Simulation summary

Within r²SCAN+rVV10, the reaction O-[C3H9Si]* + HfCl4 → O-HfCl3* + [C3H9Si]Cl at a full inhibitor layer of (dimethylamino)trimethylsilane (bound by SiMe3(NMe2) + H* → SiC3H9* + C2H7N; 2.5 per nm²) on α-cristobalite SiO2(101) with 4.9 single silanols per nm² (1.63 nm² cell) is found to have a TS bond length of the reacting Si–Cl pair of 3.42 Å, a TS bond length of the reacting Hf–O pair of 2.16 Å, a TS bond length of the reacting Si–O pair of 2.46 Å and a TS bond length of the reacting Hf–Cl pair of 2.49 Å. Within transition-state theory on r²SCAN+rVV10, bis(acetylacetonato)dioxomolybdenum adsorbed on a full inhibitor layer of (dimethylamino)trimethylsilane (bound by SiMe3(NMe2) + H* → SiC3H9* + C2H7N; 2.7 per nm²) on amorphous Al₂O₃ with 7.2×10¹⁴ OH/cm² (1.11 nm² cell, gas at 10 Pa) (remark: not checked against measurements; one patch of a glass that a learned potential made; the slab has a lower form; with estimated vibrations) is found to have a common logarithm of the fraction of sites occupied by the intact molecule at equilibrium at 250 °C, disregarding reactions of -6.9. Within transition-state theory on optB88-vdW//r²SCAN+rVV10, tris(tert-butoxy)(hydroxy)silane adsorbed on a full inhibitor layer of aniline (bound by aniline → C6H6N* + ½ H2; 2.7 per nm²), less one molecule per cell, on bare W(110) (1.48 nm² cell, gas at 10 Pa) (remark: not checked against measurements; with estimated vibrations) is found to have a common logarithm of the fraction of sites occupied by the intact molecule at equilibrium at 250 °C, disregarding reactions of -0.4. Within transition-state theory on HSE06-D3(BJ)//r²SCAN+rVV10, the reaction C6H11O* + H* → C6H12O at a full inhibitor layer of 3-hexyne (bound by hexyne + H* → C6H11*; 2.7 per nm²) on amorphous WO3 with 4.1 OH per nm² (a model of tungsten's native oxide) (1.46 nm² cell) (remark: r2SCAN+rVV10 missed its lab check on layers' densities and losses; one patch of a glass that a learned potential made) is found to have a forward activation energy from the Arrhenius equation at 250 °C of 1.82 eV, a log10(kf/s⁻¹) at 250 °C of -4.9, a log10 of the reverse rate constant in s⁻¹ at 250 °C of -0.2, a −kB d ln k_des/d(1/T) of the gaseous product at 250 °C of 1.14 eV and a log10 of the rate coefficient for desorption of the gaseous product in s⁻¹ at 250 °C of 8.3. Tetrakis(ethylmethylamido)hafnium adsorbed on distorted bare cubic TaN(100) surface (1.54 nm² cell, gas at 10 Pa) was studied in transition-state theory on optB88-vdW//r²SCAN+rVV10 (remark: not checked against measurements; a structure isn't fully relaxed; its electronic state is in doubt; the ideal slab's distortion is peculiar to this cell), where its common logarithm of the fraction of sites occupied by the intact molecule at equilibrium at 250 °C, disregarding reactions equals 0.0. The reaction [C8H17O3P]H* + MoCl5 → [C8H17O3P]MoCl4* + HCl at a full inhibitor layer of octylphosphonic acid (bound by OctPO3H2 → PC8H18O3* + ½ H2; 5.9 per nm²) on clean Mo(110) (1.54 nm² cell, gas at 10 Pa) was studied in transition-state theory on rev-vdW-DF2//r²SCAN+rVV10 (remark: not checked against measurements; from a constrained structure, not a true saddle; the adsorbed precursor is ionized, so this holds only at about one per cell; the final products' energy is unknown; with estimated vibrations), where its log10 of net reaction events per site per second at 250 °C, disregarding competing reactions equals -70.1, its log10 of net reaction events per site per second at 400 °C, disregarding competing reactions equals -54.7 and its log10 of net reaction events per site per second at 550 °C, disregarding competing reactions equals -44.9. Within r²SCAN+rVV10, the reaction O-H* + HfCp(NMe2)3 → O-Hf(C5H5)(NMe2)2* + HNMe2 (HfCp(NMe2)3 = (cyclopentadienyl)tris(dimethylamido)hafnium) on amorphous InGaZnO₄ with 6.9×10¹⁴ OH/cm² (1.16 nm² cell) (remark: this method missed its lab check on barriers; a lower path may exist; one patch of a glass that a learned potential made; the slab has a lower form) is found to have an Ea from the adsorbed state of 1.14 eV and an energy of the transition state with respect to the separated reactants of -1.39 eV. Within HSE06-D3(BJ)//r²SCAN+rVV10 with a ωB97M-V cluster correction, the reaction WF5* + H2 → WHF4* + HF on amorphous Si₃N₄ substrate (NH₂ density 4.3/nm², NH density 4.3/nm²) after HF-eliminating chemisorption of the WF₆ precursor on N-H* to give N-WF₅* (1.16 nm² cell) (remark: not checked against measurements; its edge-sharing tetrahedra may be unusually reactive; one patch of a glass that a learned potential made; the precursor's own reaction is doubtful; the slab has a lower form) is found to have an energy of the transition state with respect to the separated reactants of 0.99 eV, a reaction energy with the products still adsorbed, referenced to the separated reactants of 0.68 eV and a desorption energy of the gaseous by-product of 0.62 eV. The reaction SiMe2Cl2 → C2H5Cl2Si* + H* (by C-H scission; SiMe2Cl2 = dichlorodimethylsilane) on bare Cu(111) (0.88 nm² cell, gas at 10 Pa) was studied in transition-state theory on optB88-vdW//r²SCAN+rVV10 (remark: r2SCAN+rVV10 missed its lab check on sticking probabilities; with estimated vibrations), where its decadic logarithm of the rate coefficient in s⁻¹ for reaction out of the adsorbed state at 250 °C equals -2.2. The reaction O-H* + HfCl4 → O-HfCl3* + HCl at a full inhibitor layer of butyl(dimethylamino)dimethylsilane (bound by SiMe2(nBu)(NMe2) + H* → SiC6H15* + C2H7N; 2.5 per nm²) on amorphous HfO₂ with 6.7×10¹⁴ OH/cm² (1.19 nm² cell, gas at 10 Pa) was studied in transition-state theory on rev-vdW-DF2//r²SCAN+rVV10 (remark: not checked against measurements; from a constrained structure, not a true saddle; one patch of a glass that a learned potential made; other bonds change too; the separated products may be too high; the top may be a constrained point on the way into the layer; with estimated vibrations), where its log10 of net reaction events per site per second at 150 °C, disregarding competing reactions equals -18.3, its log10 of net reaction events per site per second at 250 °C, disregarding competing reactions equals -15.1 and its log10 of net reaction events per site per second at 350 °C, disregarding competing reactions equals -13.0. Within transition-state theory on r²SCAN+rVV10, the reaction [C5H7O2]* + MoCl5 → Cl* + [C5H7O2]MoCl4* at a full inhibitor layer of acetylacetone (enol) (bound by Hacac + OH* → C5H7O2* + H2O; 2.5 per nm²) on OH-terminated disordered RuO₂ layer on Ru(0001) at 3.8 OH/nm², modelling native ruthenium oxide (1.57 nm² cell, gas at 10 Pa) (remark: not checked against measurements; from a constrained structure, not a true saddle; one patch of a glass that a learned potential made; the product can fall back, so it assumes a further step that takes 1 s; the top may be a constrained point on the way into the layer; with estimated vibrations) is found to have a log10 of net reaction events per site per second at 250 °C, disregarding competing reactions of -17.9, a log10 of net reaction events per site per second at 400 °C, disregarding competing reactions of -16.6 and a log10 of net reaction events per site per second at 550 °C, disregarding competing reactions of -16.2. Within optB88-vdW//r²SCAN+rVV10, the reaction Ru(tmm)(CO)3 → C7H5O3Ru* + H* (by C-H scission; Ru(tmm)(CO)3 = tricarbonyl(trimethylenemethane)ruthenium) at a full inhibitor layer of 3-hexyne (bound by hexyne → C6H9* + ½ H2; 3.0 per nm²) on clean Pt(111) (1.67 nm² cell) (remark: not checked against measurements; an unconfirmed saddle) is found to have an energy of the transition state with respect to the separated reactants of 2.20 eV, an Ea from the adsorbed state of 2.98 eV and a ΔETS, inhibited minus uninhibited surface, each at its best site of 4.41 eV.